Simulation summary

trigonal gallium aluminum nitride (GaAlN2) (P3m1), (11-20) facet, 4.7 Å slab by DFT-LDA → electron affinity 4.14 eV
monoclinic scandium indium aluminum nitride (Sc2InAlN4) (C2/m), (010) facet, 6.4 Å slab by DFT (PBE) → electron affinity 3.47 eV